Computed values

OFR2 gives the (001) surface of CaBi2O4 (C2/m) (18.3 Å film) a conduction band minimum below the vacuum level of 3.5 eV.

r²SCAN predicts that a (100) slab of CdZn2SeTe2 (No. 119) (8.6-Å-thick slab) has a conduction band minimum below the vacuum level of 3.7 eV.

GGA-PBEsol gives a (010) slab of Sc2AlNbO7 (scandium aluminum niobium oxide) (No. 8) (8.9-Å-thick slab) a conduction band minimum below the vacuum level of 2.7 eV.

r2SCAN+D3(BJ) predicts that a (100) slab of Y-Cu-Bi compound YCuBi2 (No. 129) (4.5-Å-thick slab) has a conduction band minimum below the vacuum level of 4.0 eV.

r2SCAN+SOC gives a (11-20) slab of Sr2Au2PAs (No. 187) (8.8-Å-thick slab) a conduction band minimum below the vacuum level of 3.1 eV.

HISS predicts that an isolated sheet of In2ZrI6 (indium zirconium iodide) (No. 148) (layer count 3) has a conduction band minimum below the vacuum level of 4.0 eV.

GGA-PBEsol predicts that a (010) slab of CsLiCdO2 (cesium lithium cadmium oxide) (No. 2) (11.2-Å-thick slab) has a conduction band minimum below the vacuum level of 2.4 eV.

GGA-PBEsol gives a (100) slab of GaAl3BAs5 (No. 44) (3.9-Å-thick slab) a conduction band minimum below the vacuum level of 4.0 eV.

HSE gives a (100) slab of Mg2ZnN2 (magnesium zinc nitride) (No. 12) (4.6-Å-thick slab) a conduction band minimum below the vacuum level of 3.9 eV.

WC gives a (10-10) slab of Cs2SrMnBr6 (cesium strontium manganese bromide) (No. 164) (13.3-Å-thick slab) a conduction band minimum below the vacuum level of 2.7 eV.

In experiments on ZrO2 (phase not stated), the electron affinity is 2.07 eV. GGA-PBEsol gives a (110) slab of polar orthorhombic zirconia (10.9-Å-thick slab) a conduction band minimum below the vacuum level of 2.2 eV.

HSEsol predicts that the (110) surface of Tl2WCl4Br2 (C2/m) (11.4 Å film) (remark: doubtful) has a conduction band minimum below the vacuum level of 4.7 eV.

r2SCAN+rVV10 predicts that an isolated sheet of thallium oxychloride (TlOCl) (No. 59) (layer count 3) has a conduction band minimum below the vacuum level of 6.6 eV.

LAK gives a (010) slab of GaAlTe3 (gallium aluminum telluride) (No. 9) (18.9-Å-thick slab) a conduction band minimum below the vacuum level of 4.1 eV.

HSE12s predicts that a (010) slab of ytterbium(II) bromide (YbBr2) (No. 60) (8.1-Å-thick slab) has a conduction band minimum below the vacuum level of 2.5 eV.

HLE17 predicts that an isolated sheet of BiSb3Se4Te2 (No. 8) (layer count 2) (remark: doubtful) has a conduction band minimum below the vacuum level of 5.8 eV.

HSE predicts that a (010) slab of Ge3O4 (No. 55) (12.5-Å-thick slab) has a conduction band minimum below the vacuum level of 3.6 eV.

HSE06+D3(BJ) predicts that an isolated sheet of germanium phosphide (GeP) (No. 160) (layer count 3) (remark: doubtful) has a conduction band minimum below the vacuum level of 4.4 eV.

GGA-PBEsol gives a (100) slab of Rb2GeClBr3 (No. 71) (7.8-Å-thick slab) a conduction band minimum below the vacuum level of 3.2 eV.

HSE gives a (110) film of FeP4 (about 9 Å thick, with As for the outermost P) a conduction band minimum below the vacuum level of 3.9 eV.

GGA-PBEsol gives a (001) slab of copper(II) hexafluorozirconate (CuZrF6) (No. 12) (8.3-Å-thick slab) a conduction band minimum below the vacuum level of 7.9 eV.

HSE12 predicts that a (100) slab of BaAgInP2 (barium silver indium phosphide) (No. 12) (12.9-Å-thick slab) has a conduction band minimum below the vacuum level of 2.9 eV.

r2SCAN+rVV10 gives a (001) slab of MgSnGe2O6 (No. 15) (8.0-Å-thick slab) a conduction band minimum below the vacuum level of 3.6 eV.

r²SCAN gives the (010) surface of Al2AsSb (Pmc21) (14.4 Å film) a conduction band minimum below the vacuum level of 4.0 eV.

HSE06+D3 gives a sheet of HfS2Cl2 (C2/m) (1 layer) a conduction band minimum below the vacuum level of 3.9 eV.

GGA-PBEsol predicts that a film with its surfaces parallel to the (001) planes of RbAgS3 (rubidium silver sulfide) (about 10 Å thick, orientation given in the ordered crystal's axes, with selenium in place of the outermost sulfur) has a conduction band minimum below the vacuum level of 3.3 eV.

TASK predicts that a (11-20) slab of RbScS2 (rubidium scandium sulfide) (No. 166) (9.5-Å-thick slab) has a conduction band minimum below the vacuum level of 1.6 eV.

HSE gives the (11-20) surface of Mg2NiO3 (P-3m1) (4.5 Å film) (remark: doubtful: the run may have ended in a false, metastable or unconverged electronic or spin state) a conduction band minimum below the vacuum level of 2.7 eV.

GGA-PBEsol predicts that the (001) surface of YCuS2 (P212121) (18.5 Å film) has a conduction band minimum below the vacuum level of 4.5 eV.

GGA-PBEsol gives the (010) surface of AlNbO4 (C2/c) (15.1 Å film) a conduction band minimum below the vacuum level of 4.3 eV.

r²SCAN gives a v_S (q = 0) center (site 1 of 3) in a sheet of Hf2PtS3Se3 (27 atoms/cell) a conduction band minimum below the vacuum level of 5.5 eV.

GGA-PBEsol predicts that a (001) slab of SiSn (No. 95) (11.9 Å slab, dangling bonds saturated with H) has a conduction band minimum below the vacuum level of 3.8 eV.